First-principles data

NbMoSi2C4 (space group P3m1) | DFT (PBEsol) | lattice constant a 3.161 Å | lattice constant c 21.82 Å | density 5.155 g/cm³ | mean distance to the nearest neighbour 1.938 Å
Hf6PtSn (space group P-3) | DFT (r2SCAN) | lattice constant a 7.718 Å | lattice constant c 9.499 Å | density 14.08 g/cm³ | mean distance to the nearest neighbour 2.792 Å
Mg₂Sc₃MnS₈ (space group No. 166), external pressure of 3 GPa | DFT (PBEsol) | lattice constant a 7.343 Å | lattice constant c 17.78 Å | density 2.969 g/cm³ | mean distance to the nearest neighbour 2.420 Å | shortest distance from Sc to its first shell of neighbours 2.518 Å | longest distance from Sc to its first shell of neighbours 2.537 Å
TaNb2MoS8 (space group Pmm2), at 0.5 GPa | r²SCAN+D3(BJ) | lattice constant a 3.287 Å | lattice constant b 12.11 Å | lattice constant c 5.701 Å | density 5.263 g/cm³ | mean distance to the nearest neighbour 2.441 Å | shortest distance from S to its first shell of neighbours 2.424 Å